First-principles data

| Compound | Symmetry | Theory | Birefringence at 589 nm (if below the direct band gap) | Refractive index at 589 nm (for photon energies below the direct gap) |
|---|---|---|---|---|
| KSnBr3 | Cmcm | r²SCAN+rVV10 with independent particles and HSE06's gap, at 589 nm | 0.168 | 2.26 |
| C$_{3}$N$_{4}$ | P-6m2, #187 | r²SCAN+rVV10 with independent particles and HSE06's gap, at 589 nm | 0.749 | 2.09 |
| BaSn$_{2}$S$_{5}$ | Pccn, #56 | r²SCAN+rVV10 with independent particles and HSE06's gap, at 589 nm | 0.116 | 2.72 |
| SnI$_{3}$Cl$_{3}$ | P-1, #2 | r²SCAN+rVV10 with independent particles and HSE06's gap, at 589 nm | 0.792 | 2.54 |
| Sn$_{3}$F$_{8}$ | P2$_{1}$/c, #14 | r²SCAN+rVV10 with independent particles and HSE06's gap, at 589 nm | 0.049 | 1.76 |
| InSiP$_{2}$N$_{5}$ | P2$_{1}$2$_{1}$2$_{1}$, #19 | r²SCAN with independent particles and HSE06's gap, at 589 nm | 0.099 | 2.41 |
| NaCa$_{4}$Ta$_{3}$S$_{12}$ | I-42d, #122 | r²SCAN with independent particles and HSE06's gap, at 589 nm | 0.074 | 2.37 |
| YOBr3 | Cmc21 | r²SCAN+rVV10 with independent particles and HSE06's gap, at 589 nm | 0.790 | 2.20 |
| CsLuCdSe$_{3}$ | Cmcm, #63 | r²SCAN with independent particles and HSE06's gap, at 589 nm | 0.180 | 2.43 |
| CsF$_{3}$ | R-3m, #166 | r²SCAN with independent particles and HSE06's gap, at 589 nm | 1.175 | 1.90 |